DFT results

With PET-OMat-S (machine-learned potential), we obtain for Au4Hf2Se5S (space group No. 6) a lowest optical-branch frequency at the BZ center (negative for an imaginary mode) of 11.00 cm-1.
Calculations on GaAl4P2As3 (space group No. 119) with SG4 yield a lowest optical-branch frequency at the BZ center (negative for an imaginary mode) of 69.66 cm-1.
Calculations on C3H5Br5NNb (space group No. 33) with r2SCAN+D3(BJ) yield a lowest optical-branch frequency at the BZ center (negative for an imaginary mode) of 10.05 cm-1.
Calculations on Cd3Mg3SSe5 (space group No. 156) with PET-OMat-S+D3(BJ) (machine-learned potential) yield a lowest optical-branch frequency at the BZ center (negative for an imaginary mode) of 22.73 cm-1.
Calculations on Ti5In3 (space group No. 65) with GGA-PBEsol yield a lowest optical-branch frequency at the BZ center (negative for an imaginary mode) of 83.68 cm-1.
Calculations on CaIn2Bi2 (space group No. 194) with MACE-MPA-0 (machine-learned potential) yield a lowest optical-branch frequency at the BZ center (negative for an imaginary mode) of 21.98 cm-1.
With PBEsol+D3, we obtain for InGa3Sb2As2 (space group P3m1) a lowest optical-branch frequency at the BZ center (negative for an imaginary mode) of 26.69 cm-1.
With PBEsol+D3(BJ), we obtain for Ba2PbS3 (space group P-3m1) a lowest optical-branch frequency at the BZ center (negative for an imaginary mode) of 53.00 cm-1.
With PET-OMat-S (machine-learned potential), we obtain for AgCr4MnSe8 (space group No. 216) a lowest optical-branch frequency at the BZ center (negative for an imaginary mode) of 81.11 cm-1.
Calculations on ZrAgAl (space group No. 189) with PET-OMAD-S (machine-learned potential) yield a lowest optical-branch frequency at the BZ center (negative for an imaginary mode) of 101.3 cm-1.
Calculations on HfFeNiSi2 (space group No. 66) with SevenNet-l3i5 (machine-learned potential) yield a lowest optical-branch frequency at the BZ center (negative for an imaginary mode) of 68.27 cm-1.
Calculations on Co4Ni3 (space group No. 139) with EAM (force field) yield a lowest optical-branch frequency at the BZ center (negative for an imaginary mode) of 91.86 cm-1.
With PBE0-1/3, we obtain for Mg2AgF5 (space group No. 63) a lowest optical-branch frequency at the BZ center (negative for an imaginary mode) of 60.69 cm-1.
Calculations on Sc2Ti2O7 (space group No. 227) with CHGNet 0.3.0 (machine-learned potential) yield a lowest optical-branch frequency at the BZ center (negative for an imaginary mode) of -177.1 cm-1.
With GGA-PBEsol, we obtain for barysilite-type Pb3Si2O7 a lowest optical-branch frequency at the BZ center (negative for an imaginary mode) of 22.21 cm-1.
With Stillinger-Weber (force field), we obtain for Cd2Hg2S3Se (space group Pm) a lowest optical-branch frequency at the BZ center (negative for an imaginary mode) of 59.16 cm-1.